Computed values

r2SCAN+U predicts that Cu2SiO4 in P4_2/mcm has a K0 of 119 GPa. r2SCAN gives Cs2AgF4 in Cmce a K0 of 31 GPa. r2SCAN gives TaNb2Sn in P4/mmm a K0 of 173 GPa. r2SCAN predicts that LiHoMgWN4 in P21/c has a K0 of 88 GPa. r2SCAN+rVV10 gives Ga2TeSe in R3m a K0 of 29 GPa. r2SCAN+rVV10 predicts that TeS2 in R-3m has a K0 of 32 GPa. r2SCAN predicts that Mo3Fe2CuN in Fd-3m has a K0 of 253 GPa. r2SCAN+U gives CoTiTa2O8 in Cmmm a K0 of 214 GPa. r2SCAN+rVV10 predicts that CsBi in P2_1/c has a K0 of 12 GPa. r2SCAN+rVV10 gives Ba4As3 in I-43d a K0 of 35 GPa. r2SCAN+rVV10 gives Mg11HgAs8 in C2 a K0 of 55 GPa. r2SCAN gives Li2CoGa in I-4m2 a K0 of 60 GPa. r2SCAN predicts that FePdSi in P-62m has a K0 of 168 GPa. r2SCAN+rVV10 predicts that sodium trioxovanadate(V) in Cc has a K0 of 82 GPa. r2SCAN gives Lu3Fe2Si3 in Cmcm a K0 of 103 GPa. r2SCAN+rVV10 predicts that 2H-AuAlO2 in P63/mmc has a K0 of 201 GPa.